Computed values

| Compound | Space group | System | Theory | Remark | Result |
|---|---|---|---|---|---|
| Sr2InGaO5 | Pnma | - | r²SCAN | - | formation energy -2.50 eV per atom |
| orthorhombic TiB2C2 | No. 58 | - | r²SCAN | - | formation energy 0.16 eV per atom |
| Fe3Co4In | Im-3m | double counting: fixed, bands: pbesol, kelvin: 600 | PBEsol+DMFT at 600 K with a fixed double counting | - | magnetic ions' share of the states at the poorer edge of the gap by DMFT, taken as 0 if there is no gap or a wide band sets it 0.00 %; mean lasting moment of the Fe atoms by DMFT 2.56 μB |
| tetragonal In2PtSe5 | No. 119 | - | r2SCAN+rVV10 | - | formation energy -0.56 eV per atom |
| RuTaO5 | Pbam | - | HSE | - | theoretical band gap 1.55 eV |
| trigonal Zr3Sc2O4N2I4 | No. 164 | - | r2SCAN+rVV10 | - | bulk modulus 54 GPa |
| AuInHfO5 | P21 | - | r2SCAN+rVV10 | - | density 9.52 g/cm³; energy above competing phases 26 meV/atom; cohesive energy 5.51 eV/atom |
| monoclinic NbTi3As5 | No. 12 | - | r2SCAN+rVV10 | - | volume 18.1 Å³ per atom |
| triclinic FeMgCaTe3 | No. 2 | - | r²SCAN | - | density 4.47 g/cm³; energy above competing phases 43 meV/atom; cohesive energy 3.54 eV/atom; states at Fermi level 0.18 per eV per atom |
| monoclinic Mn2B5 | No. 12 | - | GGA-PBEsol | - | formation energy -0.36 eV per atom |
| orthorhombic InCr2As3 | No. 18 | - | r2SCAN+rVV10 | the magnetic order is undecided | magnetic moment 0.51 μB per atom |
| orthorhombic VZnN2 | No. 33 | - | r2SCANh | - | theoretical least direct gap 0.61 eV; density 5.21 g/cm³; energy above competing phases 83 meV/atom |